DFT (r2SCAN) predicts that Pr$_{2}$Sn$_{2}$O$_{7}$ in Fd$\bar{3}$m (temperature: 300 K) has a lattice thermal conductivity of 6.1 W/(m K), an isotopically pure lattice thermal conductivity of 6.1 W/(m K), a lattice thermal conductivity in 100 nm grains of 3.3 W/(m K), a lattice thermal diffusivity of 2.6 mm²/s, an isochoric heat capacity of 2.37 MJ/(m³ K) and a heat capacity weighted anharmonic linewidth percent of frequency of 2.5.
DFT (r2SCAN) predicts that YAlTeO$_{6}$ in P$\bar{3}$1c (temperature: 300 K) has a lattice thermal conductivity (a) of 13 W/(m K), a lattice thermal conductivity (b) of 13 W/(m K) and a lattice thermal conductivity (c) of 9.9 W/(m K).
r2SCAN+U gives La$_{4}$FeGa$_{3}$O$_{12}$ in P$\bar{1}$ (temperature: 300 K) a lattice thermal conductivity (a) of 4.9 W/(m K), a lattice thermal conductivity (b) of 4.4 W/(m K) and a lattice thermal conductivity (c) of 4.0 W/(m K).
DFT (r2SCAN) gives Ge$_{2}$ON$_{2}$ in Imm2 (temperature: 600 K) a lattice thermal conductivity (a) of 38 W/(m K), a lattice thermal conductivity (b) of 22 W/(m K) and a lattice thermal conductivity (c) of 20 W/(m K).